First-principles data

- oxidative addition reaction RhCl(CO)2 + CH3CH2I → Rh(C2H5)ClI(CO)2 in the gas phase: PBE0-D3(BJ)//ωB97X-D3(BJ) (remark: the same calculation in ωB97M-V missed its lab check on activation energies; backside and radical paths weren't searched) enthalpic barrier at 298 K from infinitely separated reactants along the singlet reaction path 3.6 kJ mol⁻¹
- the gas-phase reaction MoO2Br2 + Si(CH3)(OSiH3)3 → MoO2(CH3)Br + SiBr(OSiH3)3, second reactant: a molecular model of a methyl; surface modeled: a low-k organosilicate: PW6B95-D3(BJ)//ωB97X-D3(BJ) (ωB97X-V for some structures) (remark: not checked against measurements; another of the model's groups binds in the highest saddle, which may lie too low) enthalpic barrier at 298 K from infinitely separated reactants along the singlet reaction path 157.5 kJ mol⁻¹
- gas-phase reaction Si(CH3)3(OCH3) + cyclo[CH2SiH2CH2SiH2] → Si(CH3)3(CH2SiH2CH2SiH2OCH3), second reactant: a molecular model of a carbosilane ring of two Si; surface modeled: a low-k organosilicate: PBE0-D3(BJ)//ωB97X-D3(BJ) (remark: not checked against measurements) enthalpic barrier at 298 K from infinitely separated reactants along the singlet reaction path 156.7 kJ mol⁻¹
- gas-phase reaction Se(tBu)2 → SeH(tBu) + Me2C=CH2: PBE0-D3(BJ) (remark: not checked against measurements) one-step activation enthalpy at 298 K 203.6 kJ mol⁻¹, ΔS‡ (298 K, 1 bar), one step 31 J/(mol K)
- gas-phase reaction HfCpEt3 → HfCpHEt2 + C2H4: CCSD(T)//ωB97M-V (remark: not checked against measurements; the saddle lies below the separated products) one-step activation enthalpy at 298 K 108.2 kJ mol⁻¹
- gas-phase reaction HfBr4 + HF → HfFBr3 + HBr: CCSD(T)//PBE0-D3(BJ) (remark: not checked against measurements; the barrier from the reactants' complex may be much higher) ΔH‡ (298 K), one step, relative to separated reactants 9.1 kJ mol⁻¹
- gas-phase reaction CaCp2 + H2O → CaCp(OH) + CpH: CCSD(T)//PBE0-D3(BJ) (remark: not checked against measurements; the saddle lies below the separated products; the barrier from the reactants' complex may be much higher) ΔH‡ (298 K), one step, relative to separated reactants 24.8 kJ mol⁻¹
- protonolysis reaction Pt(CH2CHCH2)2(g) + HCOOH(g) → Pt(CH2CHCH2)(HCOO)(g) + CH3CHCH2(g): ωB97M-V//ωB97X-D3(BJ) (remark: this method missed its lab check on activation energies; part of the path wasn't followed, so the barrier may be higher) enthalpic barrier at 298 K from infinitely separated reactants along the singlet reaction path 53.5 kJ mol⁻¹
- gas-phase abstraction Ru(CH3)Cp(CO)2 + H → Ru(CH2)Cp(CO)2 + H2: ωB97M-V//ωB97X-D3(BJ) (remark: this method missed its lab check on activation energies) enthalpy of activation at 298 K (doublet pathway, from separated reactants) 24.1 kJ mol⁻¹
- gas-phase reaction Ru(EtCp)Me(CO)2 + NH3 → RuMe(NH2)(CO)2 + EtCpH: ωB97M(2)//PBE0-D3(BJ) (remark: not checked against measurements; the saddle lies below the separated products; the barrier from the reactants' complex may be much higher) ΔH‡ (298 K), one step, relative to separated reactants 174.4 kJ mol⁻¹
- gas-phase reaction Al(CH3CH(CH3)O)(CH3)2 + cyclo[NHSiH2NHSiH2] → Al(cyclo[NSiH2NHSiH2])(CH3)2 + CH3CH(CH3)OH, second reactant: a molecular model of a silazane ring of two Si; surface modeled: silicon nitride: PW6B95-D3(BJ)//ωB97X-D3(BJ) (remark: not checked against measurements; the saddle lies below the separated products; a structure keeps a stray imaginary mode) enthalpic barrier at 298 K from infinitely separated reactants along the singlet reaction path -34.8 kJ mol⁻¹
- gas-phase reaction SeH2 + NH3 → SeH(NH2) + H2: ωB97M(2)//PBE0-D3(BJ) (remark: not checked against measurements; the barrier from the reactants' complex may be much higher) ΔH‡ (298 K), one step, relative to separated reactants 309.9 kJ mol⁻¹
- the gas-phase abstraction Cu(acac)2 + OH → Cu(CH3C(O)CHC(CH2)O)(acac) + H2O, acac: acetylacetonate: ωB97M-V//ωB97X-D3(BJ) (remark: this method missed its lab check on activation energies) enthalpy barrier at 298 K with respect to the free reactants on the triplet potential energy surface -6.3 kJ mol⁻¹
- gas-phase oxidative addition IrCp(CO) + H2O → IrHCp(OH)(CO): ωB97M-V//ωB97X-D3(BJ) (remark: this method missed its lab check on activation energies; strong spin-orbit coupling is left out) enthalpic barrier at 298 K from infinitely separated reactants along the singlet reaction path -27.0 kJ mol⁻¹
- the gas-phase reaction Al(CH3CH(CH3)O)I2 → Al(CH3)I2 + CH3CHO: optB88-vdW//PBE0-D3(BJ) (remark: the same calculation in ωB97M-V missed its lab check on main-group barriers; the saddle lies below the separated products) ΔH‡(298 K), single step 133.5 kJ mol⁻¹
- gas-phase reaction Si(CH3)3(OH) → Si(CH3)2(O) + CH4: ωB97M-V//PBE0-D3(BJ) (remark: this method missed its lab check on main-group barriers) ΔH‡(298 K), single step 261.5 kJ mol⁻¹
- gas-phase reaction TiCp(NMe2)3 + NH3 → TiCp(NH2)(NMe2)2 + HNMe2: PBE0-D3(BJ) (remark: not checked against measurements; the barrier from the reactants' complex may be much higher) ΔH‡ (298 K), one step, relative to separated reactants 64.1 kJ mol⁻¹, entropy of activation at 298 K and 1 bar (elementary step, from separated reactants) -181 J/(mol K)
- gas-phase reaction Mo(NMe2)4 + H2O → Mo(NMe2)3(OH) + HNMe2: CCSD(T)//PBE0-D3(BJ) (remark: not checked against measurements; the barrier from the reactants' complex may be much higher) ΔH‡ (298 K), one step, relative to separated reactants 4.5 kJ mol⁻¹
- gas-phase reaction RhCp(CO)2 + H2 → RhH(CO)2 + CpH: r²SCAN-D4//PBE0-D3(BJ) (remark: not checked against measurements; the saddle lies below the separated products; oxidative addition wasn't searched) ΔH‡ (298 K), one step, relative to separated reactants 133.8 kJ mol⁻¹
- metathesis reaction ZrF4 + SiH2Cl2 → ZrClF3 + SiH2ClF in the gas phase: ωB97M-V//ωB97X-D3(BJ) (remark: not checked against measurements) enthalpic barrier at 298 K from infinitely separated reactants along the singlet reaction path 28.3 kJ mol⁻¹
- the gas-phase reaction SiH3(iBu) → SiH2 + isobutane: CCSD(T)//PBE0-D3(BJ) (remark: the same calculation in ωB97M-V missed its lab check) one-step activation enthalpy at 298 K 286.9 kJ mol⁻¹
- gas-phase reaction Hf(MeCp)(OtBu)3 → Hf(MeCp)(OH)(OtBu)2 + Me2C=CH2: PBE0-D3(BJ) (remark: not checked against measurements) one-step activation enthalpy at 298 K 245.9 kJ mol⁻¹, ΔS‡ (298 K, 1 bar), one step -2 J/(mol K)
- the gas-phase reaction Si(CH3)3(NHSi(CH3)3) + cyclo[NHSiH2NHSiH2] → Si(CH3)3(cyclo[NSiH2NHSiH2]) + Si(CH3)3(NH2), second reactant: a molecular model of a silazane ring of two Si; surface modeled: silicon nitride: r²SCAN-D4//ωB97X-D3(BJ) (remark: not checked against measurements; a structure keeps a stray imaginary mode) enthalpic barrier at 298 K from infinitely separated reactants along the singlet reaction path 133.5 kJ mol⁻¹
- the gas-phase reaction Zr(NMe2)3(StBu) → Zr(NMe2)3(SH) + Me2C=CH2: ωB97M-V (remark: not checked against measurements) one-step activation enthalpy at 298 K 226.0 kJ mol⁻¹, activation Gibbs energy ΔG‡ at 298 K and 1 bar for a single step 220 kJ mol⁻¹, activation Gibbs energy ΔG‡ at 500 K and 1 bar for a single step 217 kJ mol⁻¹, activation Gibbs energy ΔG‡ at 700 K and 1 bar for a single step 214 kJ mol⁻¹, ΔS‡ (298 K, 1 bar), one step 20 J/(mol K)